Simulation summary

Ba₃HfZrO₇ [I4mm] was studied in PBE, where its volume equals 16 Å³/atom.